At the rev-vdW-DF2 level, flake-C13 adsorbed on Ru(10-15) (flake-C13: three fused rings of six bare carbon atoms, around one that they share) (remark: this method missed its lab check) shows a formation energy (against CH4(g) and H2(g)) of 18.26 eV.